Calculated properties

formula  space group  method  formation energy [eV atom⁻¹]  experimental value
Sc$_{6}$MnSb$_{2}$  No. 189  r²SCAN  -0.6  -
PbVF$_{6}$  No. 2  r²SCAN  -2.9  -
YTa$_{3}$N$_{6}$  No. 206  r²SCAN  -1.4  -
V$_{4}$SiC$_{2}$  No. 63  r²SCAN  -0.6  -
MgNiAs2O6  P1  r²SCAN+U  -1.7  -
Pd$_{4}$Au$_{4}$Cd  No. 139  r²SCAN  -0.2  -
ordered ZnSe$_{0.75}$S$_{0.25}$  No. 160  r²SCAN  -0.9  -
hilgardite-1A (Ca$_{2}$B$_{5}$O$_{9}$Cl·H$_{2}$O)  No. 1  r²SCAN  -2.6  -
chalcopyrite BeSnAs$_{2}$  -  r²SCAN  -0.3  -
SnAs$_{2}$S$_{6}$  No. 146  r²SCAN+rVV10  -0.1  -
P$_{4}$S$_{9}$  No. 14  r²SCAN+rVV10  -0.2  formation enthalpy = -292 kJ/mol (298 K)
In$_{2}$GeTe  No. 122  r²SCAN+rVV10  -0.2  -
γ-P$_{3}$N$_{5}$  -  r²SCAN  -0.3  P3N5 (phase not stated): formation enthalpy = -71.4 kcal/mol (relative to white phosphorus)
Li$_{2}$Mn(CO$_{3}$)(PO$_{4}$)  No. 2  r²SCAN+U  -2.2  -
SrCr$_{10}$O$_{15}$  No. 64  r²SCAN+U  -2.3  -
TiCoPt  Pmmn  r²SCAN  -0.6  -
(C$_{4}$H$_{4}$N$_{2}$)(C$_{2}$I$_{2}$)  No. 2  r²SCAN+rVV10  0.3  -
SrAlSiN$_{3}$  No. 9  r²SCAN  -1.5  -
In$_{2}$Se$_{2}$S  No. 109  r²SCAN  -0.7  -
LiFeAlH$_{6}$  No. 173  r²SCAN  -0.2  -
Li$_{2}$HgSiO$_{4}$  No. 121  r²SCAN  -2.1  -
TiMoN$_{2}$  No. 59  r²SCAN  -1.2  -
C4N4S3  Pbcn  r²SCAN+rVV10  0.5  -
CsCl-type ThBi  -  r²SCAN  -0.7  -